Calculated properties

Crystal	System	Method	Remark	Work function at a coverage of 4.6 per nm² [eV]	Average QTAIM (Bader) charge per adsorbate at 4.6 nm⁻² [e]	Work function at a coverage of 5.1 per nm² [eV]	Average QTAIM (Bader) charge per adsorbate at 5.1 nm⁻² [e]
adlayer of TaCp on N-terminated ε-TaN(10-11)	1.96 nm² cell	rev-vdW-DF2	a forced packing, past saturation	3.79	0.39	3.60	0.37